| formula | space group | functional | result |
|---|---|---|---|
| Ba₄PtO₆ | R3̄c | DFT (r2SCAN) | average Bader charge of Ba 1.53 e; average Bader charge of Pt 1.38 e; average Bader charge of O -1.25 e |
| Cs₂CePmS₄ | P2/m | r²SCAN+rVV10 | NN Pm–S separation 2.84 Å; NN Ce–S separation 2.87 Å; NN Cs–S separation 3.48 Å |
| Ca₄AsI₅ | C2/m | r²SCAN+rVV10 | computed direct gap Eg,dir with spin-orbit coupling included 2.27 eV |
| Cd(NH₂)I | Pmma | r²SCAN+rVV10 | average Bader charge of Cd 1.04 e; average Bader charge of N -1.22 e; average Bader charge of H 0.39 e; average Bader charge of I -0.60 e |
| CsAgNiF₅ | Imma | r²SCAN+U | electron occupation of the 2p subshell per fluorine atom 5.7; VBM-referenced center of mass of the occupied F 2p partial DOS -3.13 eV |
| La2Mg3Ag | Pmm2 | DFT (r2SCAN) | real part of the dielectric function at 633 nm -14; ε″(633 nm) 18 |
| CsKAs2P | Fmmm | r²SCAN+rVV10 | formation energy -0.55 eV per atom |
| Hf₂CoIrBi₂ | Pm | DFT (r2SCAN) | computed direct gap Eg,dir with spin-orbit coupling included 0.46 eV |
| In₆MoO₁₂ | R3̄ | DFT (r2SCAN) | r2SCAN band gap before spin-orbit correction 2.72 eV |
| Sc₂Hf₂Co₃ | R3̄m | DFT (r2SCAN) | mean Sc Bader volume 10.9 Å^3; mean Hf Bader volume 17.0 Å^3; mean Co Bader volume 21.4 Å^3 |
| AgVS₂ | P6̄m2 | DFT (r2SCAN) | zz component of the Ag electric-field-gradient tensor in its principal axis system -18.5 ×10²¹ V/m²; EFG asymmetry parameter η at the Ag site 0.00; zz component of the V electric-field-gradient tensor in its principal axis system -3.78 ×10²¹ V/m²; EFG asymmetry parameter η at the V site 0.60; V quadrupolar coupling magnitude 4.75 MHz; position of the highest-frequency peak in the vanadium NQR spectrum 0.978 MHz |
| TiVGaC | P-6m2 | DFT (r2SCAN) | formation energy -0.71 eV per atom |
| Rb2RhBr2Cl4 | I4/mmm | r²SCAN+rVV10 | total magnetic moment per atom 0.11 μ_B/atom |
| BaZn6Si2 | P4/mmm | DFT (r2SCAN) | formation energy -0.12 eV per atom |
| K₂NaCrF₆ | Fm3̄m | r²SCAN+U | average Bader charge of K 0.90 e; average Bader charge of Na 0.90 e; average Bader charge of Cr 2.04 e; average Bader charge of F -0.79 e |
| CrVO₃ | R3c | r²SCAN+U | stiffness matrix element C11 364 GPa; stiffness matrix element C12 147 GPa; stiffness matrix element C13 170 GPa; stiffness matrix element C33 355 GPa; stiffness matrix element C44 111 GPa; stiffness matrix element C14 -7.4 GPa |